Calculated properties

compound	symmetry	system	method	mean separation of the defect's nitrogen atom from 3 neighbouring molybdenum atoms [angstrom]	total magnetic moment (spin contribution) [Bohr magnetons]
2H-molybdenum disulfide	P6_3/mmc	Se_S–N_S pair, 2H, measured lattice constants, charge state 0, point group C1	r²SCAN	2.004	1